DFT results

AM05 gives an arsenic-on-nitrogen substitution (AsN) in hexagonal ZnTi3N [#194] (1 of 6 replaced) a N(E) within ~0.4 eV of EF of 0.612 states/eV per atom.

r2SCAN meta-GGA predicts that the neutral zirconium self-interstitial (Zr(i)) in tetragonal Pd5ZrAs [#123] (calculated in a cell of 28 atoms) has a N(E) within ~0.4 eV of EF of 0.461 states/eV per atom.

r2SCAN meta-GGA predicts that a manganese-on-ruthenium substitution (MnRu) in tetragonal ZnIr3Ru2 [#123] (x_Mn = 25%) has a N(E) within ~0.4 eV of EF of 0.769 states/eV per atom, a degree of spin polarisation around EF of 16.70 %, a total spin moment ms of the cell of 2.03 μ_B and a largest on-site spin moment of 3.337 μ_B.

rVV10 predicts that a germanium-on-indium substitution (GeIn) in tetragonal AlIn2Sc3 [#123] (1 of 8 replaced) has a N(E) within ~0.4 eV of EF of 0.862 states/eV per atom.

r2SCAN meta-GGA predicts that substitutional manganese (MnAg) in hexagonal close-packed Ag (1 of 36 replaced) has a N(E) within ~0.4 eV of EF of 0.269 states/eV per atom, a degree of spin polarisation around EF of -3.55 % and a largest on-site spin moment of 4.308 μ_B.

vdW-DF-cx predicts that LaVO3 [R-3c] (remark: not the ground state) has a N(E) within ~0.4 eV of EF of 0.485 states/eV per atom, a degree of spin polarisation around EF of 89.95 % and a largest on-site spin moment of 1.716 μ_B. As measured, LaVO3 (phase not stated) has an ordered moment of 1.3 μB (for V, C-type antiferromagnetic phase, approximate).

r2SCAN+rVV10 gives IrPt3Ni3 [R-3] a N(E) within ~0.4 eV of EF of 1.143 states/eV per atom, a degree of spin polarisation around EF of -34.32 % and a largest on-site spin moment of 0.922 μ_B.

r2SCAN meta-GGA gives In8GaBi2 [Immm] a N(E) within ~0.4 eV of EF of 0.423 states/eV per atom.

r2SCAN meta-GGA predicts that rhombohedral Ti3ZrHfN5 [#160] has a N(E) within ~0.4 eV of EF of 0.378 states/eV per atom.

MS-B86bl gives Zr4IrPt7Ag4 [C2/m] (close pair) a N(E) within ~0.4 eV of EF of 0.371 states/eV per atom.

r2SCAN+D3(BJ) predicts that a bromine-on-tellurium substitution (BrTe) (site 3 of 3) in trigonal Pt2TiSe3Te3 [#156] (1 of 12 replaced) (remark: doubtful: the cells may be in different spin or electronic states, so their differences needn't come from the stated change) has a N(E) within ~0.4 eV of EF of 0.367 states/eV per atom, a degree of spin polarisation around EF of 32.01 %, a total spin moment ms of the cell of 1.516 μ_B and a largest on-site spin moment of 0.594 μ_B.

r2SCAN+SOC gives a hafnium-on-niobium substitution (HfNb) in beta-W-type InNb3 (1 of 24 replaced) (remark: doubtful: the cells may differ in a second way, such as a distortion that only some of them made, so their differences needn't come from the stated change) a N(E) within ~0.4 eV of EF of 1.136 states/eV per atom.